First-principles data

| Crystal | Space group | Theory | Magnetic moment [μB per atom] |
|---|---|---|---|
| Li₂AgSn | #216 | r2SCAN meta-GGA | 0.00 |
| NaAgBr₄ | #14 | HSEsol | 0.00 |